compound, space group, case, functional, remark, surface formation energy [J/m²]
Mo11 V1(001) surface, "Immm, #71", film thickness 13.2 Å, PET-MAD-S 1.6 (machine-learned potential), -, 2.97
Al2 Mo1 Ti3(10-10) surface, "P-3m1, #164", film thickness 11.6 Å, r2SCAN+rVV10+SOC, doubtful: it includes the strain energy of another functional's geometry, 2.63
HfTa2Al2, P4/mbm, "(101) surface, 10.8 Å film", MACE-MPA-0 (machine-learned potential), -, 2.03
B1 Ir4 Mg2 Sc2(101) surface, "I4/mmm, #139", film thickness 18.7 Å, SevenNet-0 (machine-learned potential), -, 1.36
Br1 F3 Rb1 Sb1(010) surface, "P-1, #2", film thickness 20.4 Å, HISS, doubtful: it includes the strain energy of another functional's geometry, 0.12
Ni1 Pt2 Zn1(100) surface, "I4/mmm, #139", film thickness 7.8 Å, MACE-MPA-0 (machine-learned potential), -, 1.70
Al1 Au1 S2(101) surface, "P4_2/m, #84", film thickness 8.3 Å, HSE06, -, 0.35
Ag4 Al7(100) surface, "C2/m, #12", film thickness 9.1 Å, PBEsol, -, 1.00
S1 Zr3(110) surface, "I-4, #82", film thickness 15.2 Å, PET-OMat-S (machine-learned potential), -, 1.25
CmCl3(0001) surface, "P6_3/m, #176", film thickness 10.3 Å, optPBE-vdW, doubtful: it includes the strain energy of another functional's geometry, 0.46
Ru4RhNi, P3m1, "(11-20) surface, 4.0 Å film", PBEsol, -, 3.32
Al4 Co1 Ge2 Sc2(100) surface, "I4/mmm, #139", film thickness 4.0 Å, PET-OMat-S (machine-learned potential), -, 1.36
Co5 Si1(110) surface, "P4/mmm, #123", film thickness 9.1 Å, PET-OMat-S (machine-learned potential), -, 2.14
Mg3 Si2(100) surface, "P4_32_12, #96", film thickness 10.4 Å, HSE12s, doubtful: it includes the strain energy of another functional's geometry, 0.71
B1 Ga4 P4 Sb1(11-20) surface, "R3m, #160", film thickness 7.6 Å, GAM, doubtful: it includes the strain energy of another functional's geometry, 0.22
Co1 Pt3(110) surface, "P4/mmm, #123", film thickness 5.8 Å, PBEsol, -, 2.42
Ti2CuH2, I4/mmm, "(100) surface, 9.3 Å film", HSEsol, doubtful: it includes the strain energy of another functional's geometry, 2.04
Ca2 Cr1 N3(100) surface, "P-1, #2", film thickness 4.7 Å, r2SCAN, -, 0.98
La3 N1 O1 S2(110) surface, "C2/m, #12", film thickness 7.8 Å, MACE-MPA-0 (machine-learned potential), -, 0.99
TaWMo4, Cmmm, "(100) surface, 6.7 Å film", MS-PBEl, doubtful: it includes the strain energy of another functional's geometry, 3.23
Hf2Ti2N3, C2/m, "(001) surface, 15.2 Å film", r2SCAN, -, 2.17
Cd1 Hg2 S3(100) surface, "I-4m2, #119", film thickness 8.3 Å, r2SCAN, -, 0.30
CrRu3, P63/mmc, "(0001) surface, 10.6 Å film", r2SCAN+rVV10, "doubtful: the cells may be in different spin or electronic states, so their differences needn't come from the stated change", 2.59
Ag3 As2 Ca3 Sb1(10-10) surface, "P-62m, #189", film thickness 18.7 Å, r2SCAN+rVV10, -, 1.14